formula, case, theory, remark, initial-state part of the Zr 3d shift (relative to the perfect crystal) [eV]
monoclinic ZrO2, "germanium-vacancy pair (Ge_Zr–Vac_O), charge -2, on the O site with 3 Zr at 2.05 to 2.16 Å, atom: Zr with 6 O at 2.05 to 2.30 Å, 2.2 Å from the defect", r2SCAN ΔSCF, "such values missed their lab check, which had only other elements", -0.82